Simulation summary

We ran rev-vdW-DF2 on r2SCAN+rVV10 geometries on one Pd atom on a freestanding ML h-BN membrane with a single B-site vacancy (V_B) (remark: the same calculation in r2SCAN+rVV10 missed its lab check) and found that its −ΔE_ads at the most stable site, relative to the free atom is 5.83 eV, its energy at the penetration transition state, referenced to the free atom is -4.29 eV, its energy at the most stable site relative to an adatom on the pristine sheet is -4.73 eV and its energy at the through-sheet saddle point with respect to an adatom on the defect-free sheet is -3.18 eV. We ran RPBE on r2SCAN+rVV10 geometries on a short-circuited TiN(111)/Al0.67Sc0.33N(0001)/TiN(111) capacitor with a wurtzite film and N-terminated electrodes (8 cation planes thick, ordered alloy with zigzag chains of the rarer cation, rock-salt TiN strained to fit the film, abrupt single-domain model) (remark: not checked against measurements; the electrode is strained by up to 5.6%) and found that its electric field across the film thickness (negative when opposing the polarisation) is 0.0 MV/cm. When the etch step (*N)2(*NH)SiH + HF(g) + H2O(g) → (*N)2(*NH)SiF + H2(g) + H2O(g) (HF replacing H, with H2O as the proton's relay) on β-Si3N4(0001) with 6.0 Si-H and 6.0 NH per nm² (1.50 nm² cell) is calculated with r2SCAN+rVV10 (remark: not checked against measurements), the pre-reaction coadsorption energy of both molecules, negative when bound is -1.03 eV, the reaction energy ΔE = E(separated products) − E(separated reactants) is -1.64 eV, the ΔE from separated reactants to adsorbed products, prior to desorption is -2.02 eV and the total desorption energy of both volatile products is 0.38 eV. We ran r2SCAN+rVV10 on the clean m-HfO2(-111) surface with an adsorbed Sb_5 cluster (lowest form found, unreacted with the surface) (remark: this method missed its lab check) and found that its average adatom–adatom binding energy per atom of the cluster, isolated-adatom reference (positive = attractive) is 1.19 eV, its energy required to detach a single atom from the cluster onto the bare surface as an isolated adatom is 0.79 eV, its per-atom atomization energy of the supported cluster, to free atoms and the bare surface is 2.41 eV and its E_3 + E_2 − EN (adsorbed clusters, N the total number of atoms) is 0.49 eV. We ran DD-r2SCAN on the complex formed by F substituting for O and N substituting for O in theta-alumina (in its lowest form at each charge) (remark: its two charges lie on unlike sites or axes; not checked against measurements) and found that its donor level (+1/0) above Ev is 3.14 eV, its pressure coefficient of the (+1/0) transition level relative to the valence band maximum is 1 meV/GPa and its pressure coefficient of the depth of the (+1/0) charge transition level below the conduction band edge is 44 meV/GPa. We ran DLPNO-CCSD(T)/CBS//B3LYP-D4 plus ωB97M-V/SMD solvation on Ge-H bond cleavage in Ge(SiH3)F2-H (a cluster model of SiGe) by F⁻ in aqueous solution (3 further explicit waters, etchant at 1 mol/L, associative path) (remark: this method missed its lab check) and found that its reactant-complex free energy at 25 °C, referenced to the free reactants is 39.7 kJ mol⁻¹, its free energy ΔG of the reaction intermediate referenced to infinitely separated reactants (adduct, 25 °C) is 17.7 kJ mol⁻¹, its Gibbs energy of the second transition state relative to the separated reactants (Ge-O forms, Ge-H breaks and 3 H transfers, 25 °C) is 171.6 kJ/mol and its product-complex free energy at 25 °C, referenced to the free reactants is -16.3 kJ mol⁻¹. We ran HSE06 on r2SCAN+rVV10 geometries on polar orthorhombic (Pca21) ZrO2 with Si on 3.12% of the cation sites (stress-free, one quasi-random Zr31SiO64 cell, uniform polarization reversal with oxygen crossing the cation planes, through Pbcm) (remark: not checked against measurements) and found that its barrier height for polarization switching is 175.0 meV per formula unit. When SiHMe(OEt)2 adsorbed on bare Cu(111) (coverage 0.67 per nm², intact) is calculated with rev-vdW-DF2, the shortest bond length between an H atom of the adsorbate and an Cu atom of the surface is 1.83 Å. When IrF5* → IrF4* + F* on Ir(111) is calculated with rev-vdW-DF2 (remark: this method missed its lab check; further bonds break past the saddle), the activation energy (Ea) relative to the adsorbed reactant state is 0.43 eV. We ran optB88-vdW//rev-vdW-DF2 on the reaction CH3NC* + O* → CH2NC* + OH* on Ni(111) (remark: the same calculation in rev-vdW-DF2 missed its lab check) and found that its E_act vs. separately adsorbed reactants is 1.20 eV. We ran PBE0-D3(BJ)//ωB97X-D3(BJ) on gaseous YCp3 (name: tris(cyclopentadienyl)yttrium) (remark: not checked against measurements; more diffuse functions might bind the anion more) and found that its EA_ad is 0.35 eV and its negative-ion vertical detachment energy is 0.30 eV. When an O atom (bonded to 1 In and 3 Zn; 2.95 Å from the defect) at an O vacancy holding one H (charge +1; as H on metal; the missing O was bonded to 2 Ga and 1 Zn; nearest metals Ga at 1.8 Å, Zn at 2.0 Å, Ga at 2.8 Å, Zn at 3.2 Å and In at 3.3 Å) in InGaZnO4 in the amorphous state is calculated with r²SCAN (remark: not checked against measurements; a learned potential made the glass; without the cell's charged background, about 0.2 eV higher per unit of positive charge; with the core hole its sign may differ), the ΔEB(O 1s, initial state) with respect to the pristine-film O average is 0.42 eV and the initial-state O 1s core-level shift (CLS) from the same atom's binding energy in the pristine structure is 0.38 eV. We ran PBE0-D3(BJ) on r2SCAN+rVV10 geometries on the reaction Ge-O + H2 → Ge-H + H-O of one molecule with one Ge-O bond in GeO2 in the amorphous state (at one 1.74 Å bond picked as typical, with the attacked Ge bonded to 4 O, and the leaving O to 2 Ge at an angle of 126° to the bond) (remark: a learned potential made the glass) and found that its theoretical electronic gap of the cell at k = 0 before the gas molecule enters is 5.89 eV and its theoretical HOMO–LUMO gap of the reactant-complex cell at Γ is 5.92 eV. We ran r2SCAN+rVV10 on the reaction CH3* + H* → CH4(g) (recombinative desorption) at two bonded surface atoms (Si-CH3 and Ge-H) on otherwise H-terminated Si(110) (1.25 nm² cell) (remark: not checked against measurements) and found that its E_rxn to fully separated products is 1.53 eV, its ΔE_rxn (adsorbed products, before desorption) is 1.37 eV and its desorption energy of the volatile product is 0.16 eV. When the gas-phase dissociative ionization e⁻ + GeHMe2 → GeHMe + CH3⁺ + 2 e⁻ is calculated with B2GP-PLYP-D3(BJ)//ωB97X-D3(BJ) (remark: not checked against measurements), the thermodynamic threshold energy at 0 K is 11.90 eV. We ran ωB97M-V/SMD//B3LYP-D4 with 12 explicit outer waters on the [La(C2H6O7P2)(H2O)6]⁺ cation in water (square antiprismatic, singlet, ligand bound by 2 phosphoryl O, protonated at alcohol O and phosphoryl O ×2; ligand, in any protonation state: 1-hydroxyethane-1,1-diphosphonate) and found that its total IAO charge on the outer water molecules is 0.35 e.